Computed values

crystal, symmetry, case, functional, remark, result
reaction CpH* → (Cp)* + H* on Ni-terminated δ-Ni2Si(100) (axes b < a < c), -, -, harmonic transition-state theory on rev-vdW-DF2, this method missed its lab check on barriers, "log10 of the forward rate coefficient in s⁻¹ at 200 °C 3.8; log10 of the forward rate coefficient in s⁻¹ at 300 °C 5.5; log10 of the forward rate coefficient in s⁻¹ at 400 °C 6.7; lg(k_rev/s⁻¹) at 300 °C, site-normalised, unit coverages 6.4; log10 of the reaction probability per incident gas molecule at 300 °C 0.0"
Be on In's site in free-standing monolayer InSe, -, -, rev-vdW-DF2, not checked against measurements, formation energy when neutral (from hcp Be and solid In) 0.73 eV
amorphous InGaZnO4 quenched at 270 K/ps, -, "O atom (bonded to 2 In and 1 Ga; 2.19 Å from the defect) at an O vacancy (charge 0; the missing O was bonded to 1 In and 2 Ga; nearest metals Ga at 1.7 Å, In at 2.0 Å, Ga at 2.1 Å, Ga at 3.0 Å and Zn at 3.3 Å)", r2SCAN, such values missed their lab check; a learned potential made the glass, C_Q (e²qQ/h) of ¹⁷O 4.05 MHz; EFG asymmetry parameter η 0.67
isolated Mo adatom on Co(0001) under 3% biaxial compressive strain, -, -, transition-state theory on r2SCAN+rVV10 with RPBE's prefactor, not checked against measurements, adatom hop rate per path along the easy diffusion direction at 25 °C 4.4e+09 s⁻¹; adatom hop rate per path along the easy diffusion direction at 100 °C 1.6e+10 s⁻¹; adatom hop rate per path along the easy diffusion direction at 250 °C 7.4e+10 s⁻¹
beta-Si3N4, -, "Pt in an interstitial position, net spin 1 μB at charge +1 and 0 μB at charge 0", r2SCAN, such values missed their lab check, "ΔE_rel at q = +1, initial geometry q = 0 1.00 eV; ΔE_rel at q = 0, initial geometry q = +1 1.39 eV"
surface reaction H2O* + Cl* ⟶ HCl* + OH* on the Al/Sc-terminated Al3Sc(111) slab, -, -, RPBE//rev-vdW-DF2, not checked against measurements, Δ_rE for separately adsorbed species 0.70 eV
oxygen vacancy (V_O) in amorphous indium gallium zinc oxide with In:Ga:Zn = 2:1:1, -, "171-atom sample no. 4, Fermi level at the conduction band minimum, against ½O2", HSE06 (relaxed in HSE06), a learned potential made the glass; not checked against measurements; the highest saddle's energy is only estimated; corrected for the glass's own relaxation, ΔE_f(min) + ΔE_m(long-range) for charge state +2 2.88 eV
"AsH3 adsorbed on bare θ-TaN(0001), ending in Ta", -, "coverage 1.12 per nm², reacted: split into AsH (on Ta) and 2 × H (on Ta), 2 As-H bonds opened", vdW-DF2, "the same calculation in r2SCAN+rVV10 missed its lab check; the surface is metastable, as it has a lower form", E_ads for reactive adsorption from the gas phase (negative if exothermic) -4.57 eV
"polar orthorhombic (Pca21) HfO2 with Y on 3.12% of the cation sites, Sc on 3.12% of the cation sites and compensating vacancies on 1.56% of the O sites", -, "stress-free, one quasi-random Hf30YScO63 cell, uniform polarization reversal with oxygen crossing the cation planes, through Pbcm", r2SCAN+rVV10, -, volume per cation site at the transition state 32.63 Å^3; calculated electronic band gap (at the transition state) 3.80 eV
α-cristobalite SiO2(101) with 4.9 single silanols per nm², -, "C atom (bonded to 3 H and C; one of 4 alike) of intact adsorbed Ti(OEt)4, coverage 0.61 per nm²", HSE06 ΔSCF on r2SCAN+rVV10 geometries, "its lab check passed, but had no case like this", "C 1s binding energy (referenced to the vacuum level of the adsorbate-free surface, calibrated to one measured line) 290.04 eV"
α-Al2O3, -, "O self-interstitial, charge -1, spin 1/2, about C2 symmetry, nucleus: O with 3 Al at 1.84 to 1.99 Å and 1 O at 1.86 Å, part of the defect and with the most spin, mean of 2 alike", HSE06, this charge is never the stable one, Fermi contact hyperfine coupling a_iso of ¹⁷O -60.3 MHz; b(¹⁷O) in A∥ = a + 2b -83.8 MHz; ¹⁷O C_Q -5.86 MHz; EFG asymmetry parameter η 0.53; spin density integrated over the atom's Voronoi cell 0.468 electrons; l = 0 projected spin population in the atom's PAW sphere 0.010 electrons
monoclinic HfO2, P21/c, "C on O's site next to Si on Hf's site, charge +3, spin 1/2, on the O site with 3 Hf at a mean 2.08 Å, about C1 symmetry, nucleus: Hf with 7 O at 2.04 to 2.42 Å, 3.2 Å from the atom with the most spin", DD-PBE0 on HSE06 geometries, the isotropic part lacks core polarization, ¹⁷⁷Hf isotropic hyperfine parameter a_iso 42.3 MHz; b(¹⁷⁷Hf) in A∥ = a + 2b 2.75 MHz